With r2SCAN+D3(BJ), we obtain for K2PdO2 in Immm, no. 71 a calculated VBM–CBM gap of 1.8 eV. With r2SCANh, we obtain for MgSe in P3m1, no. 156 a calculated VBM–CBM gap of 3.9 eV. Experimentally, MgSe (zincblende, F-43m) has a band gap of 4.0 eV. Calculations on MgZnSSe in P-4m2, no. 115 (+3% biaxial strain in the (001) plane) with hybrid DFT (HSE06) yield a calculated VBM–CBM gap of 3.1 eV. With hybrid DFT (HSE06), we obtain for Cd2HgZn2Se5 in R3m a calculated VBM–CBM gap of 1.0 eV.